First-principles data

HSE run on sapphire (alumina), Al self-interstitial, charge 0, spin 1/2, about C3 symmetry, nucleus: O with 4 Al at 1.83 to 2.02 Å, 3.67 Å from the atom with the most spin, mean of 3 alike (remark: the state is in doubt) finished: principal component of A(¹⁷O) with the smallest absolute value = -3.98 MHz, ¹⁷O HFC principal value Aii (second largest in magnitude) = -4.00 MHz, largest-magnitude principal value of the ¹⁷O hyperfine tensor = -5.15 MHz, core correction A1c to the ¹⁷O Fermi-contact hyperfine coupling = 0.15 MHz
HSE run on low quartz (silica), P atom occupying a Si lattice site paired with an O self-interstitial, charge 0, spin 1/2, about C2 symmetry, nucleus: O with 1 Si at 1.61 Å and 1 P at 1.65 Å, 2.14 Å from the atom with the most spin, mean of 2 alike finished: principal component of A(¹⁷O) with the smallest absolute value = 1.85 MHz, ¹⁷O HFC principal value Aii (second largest in magnitude) = 1.93 MHz, largest-magnitude principal value of the ¹⁷O hyperfine tensor = -63.0 MHz, core correction A1c to the ¹⁷O Fermi-contact hyperfine coupling = 17.5 MHz
HSE run on wurtzite ZnO (P63mc), Se on O's site, charge +1, spin 1/2, about C1 symmetry, nucleus: O with 4 Zn at 1.92 to 2.00 Å, 3.28 Å from the atom with the most spin (remark: rough, as it's sensitive to the k-mesh) finished: principal component of A(¹⁷O) with the smallest absolute value = 0.86 MHz, ¹⁷O HFC principal value Aii (second largest in magnitude) = 0.96 MHz, largest-magnitude principal value of the ¹⁷O hyperfine tensor = -19.2 MHz, core correction A1c to the ¹⁷O Fermi-contact hyperfine coupling = 5.62 MHz
HSE run on monoclinic ZrO2 (P21/c), interstitial Zr, charge -1, spin 1/2, about C1 symmetry, nucleus: O with 4 Zr at 2.14 to 2.26 Å, 2.15 Å from the atom with the most spin finished: principal component of A(¹⁷O) with the smallest absolute value = -2.72 MHz, ¹⁷O HFC principal value Aii (second largest in magnitude) = -3.68 MHz, largest-magnitude principal value of the ¹⁷O hyperfine tensor = -10.2 MHz, core correction A1c to the ¹⁷O Fermi-contact hyperfine coupling = 1.07 MHz
HSE run on monoclinic hafnium oxide, Si atom occupying a Hf lattice site, charge +1, spin 1/2, about C1 symmetry, nucleus: O with 1 Si at 1.79 Å and 2 Hf at 2.39 to 2.51 Å, 2.19 Å from the atom with the most spin finished: principal component of A(¹⁷O) with the smallest absolute value = 12.3 MHz, ¹⁷O HFC principal value Aii (second largest in magnitude) = 12.7 MHz, largest-magnitude principal value of the ¹⁷O hyperfine tensor = -207 MHz, core correction A1c to the ¹⁷O Fermi-contact hyperfine coupling = 63.0 MHz
HSE run on HfZrO4 (HZO) (Pc, monoclinic), Al atom occupying a Hf lattice site, polar orthorhombic phase, Hf and Zr in alternate (001) planes, charge 0, spin 1/2, about C1 symmetry, nucleus: O with 1 Al at 1.97 Å, 1 Zr at 2.40 Å and 1 Hf at 2.44 Å, with the most spin (remark: a lower, rearranged state exists) finished: principal component of A(¹⁷O) with the smallest absolute value = 73.4 MHz, ¹⁷O HFC principal value Aii (second largest in magnitude) = 73.6 MHz, largest-magnitude principal value of the ¹⁷O hyperfine tensor = -297 MHz, core correction A1c to the ¹⁷O Fermi-contact hyperfine coupling = 106 MHz
HSE run on beta-gallium oxide (C2/m, monoclinic), N atom occupying an O lattice site paired with an O-site vacancy, charge 0, spin 1/2, on the O site with 3 Ga at a mean 1.91 Å and the O site with 4 Ga at a mean 2.01 Å, about Cs symmetry, nucleus: O with 3 Ga at 1.84 to 1.94 Å, 3.48 Å from the atom with the most spin, mean of 2 alike (remark: this charge is never the stable one) finished: principal component of A(¹⁷O) with the smallest absolute value = -6.52 MHz, ¹⁷O HFC principal value Aii (second largest in magnitude) = -6.62 MHz, largest-magnitude principal value of the ¹⁷O hyperfine tensor = -10.7 MHz, core correction A1c to the ¹⁷O Fermi-contact hyperfine coupling = 0.77 MHz